Computed values

At the HSE06 level, LiNbO3-type LiOsO<sub>3</sub> (space group #161) shows a calculated band gap of 1.7 eV.
At the HSE06 level, CrRh<sub>3</sub>O<sub>6</sub> (space group #146) shows a calculated band gap of 2.8 eV.
According to HSE06, B2O3 (space group I213) has a calculated band gap of 8.5 eV. As measured, B2O3 (α, hexagonal, P3121) has a band gap of 9.0 eV.
According to r2SCAN, BaY<sub>2</sub>Mg<sub>2</sub>C<sub>3</sub> (space group #166) has a calculated band gap of 0.0 eV.
According to HSE06, Li<sub>2</sub>CrNbO<sub>4</sub> (space group #194) has a calculated band gap of 2.6 eV.
At the HSE06 level, Y<sub>3</sub>RuO<sub>7</sub> (space group #20) shows a calculated band gap of 2.3 eV.
At the HSE06 level, RbCaSb (space group #129) shows a calculated band gap of 2.2 eV.
According to HSE06, Na4CdO3 (space group Imm2) has a calculated band gap of 2.6 eV.